Computed values

r2SCAN+rVV10//rev-vdW-DF2 run on HI(ads) on CH3-precovered Ru(0001) with a CH3 areal density of 6.9 × 10^14 cm⁻², slab cell with a surface area of 1.02 nm² (remark: the same calculation in rev-vdW-DF2 missed its lab check on clean surfaces) finished: binding energy to the surface (negative if bound) = -0.26 eV